Crystal, System, Theory, Remark, "C 1s binding energy (referenced to the vacuum level of the adsorbate-free surface, calibrated to one measured line) [eV]"
"silylated SiO₂ (α-cristobalite, (101) face) with 2.4 –OSi(CH₃)₃ and 2.4 residual OH per nm²", "C atom (in C2H2; bonded to H and C, and to C of the surface) of reacted C2H2 (turned into C3H5 (with CH3 from the slab, on Si)), 0.61 nm⁻² coverage", r²SCAN ΔSCF on r²SCAN+rVV10 geometries, "its lab check passed, but had no case like this; one of several forms of this termination; other products may be lower", 289.27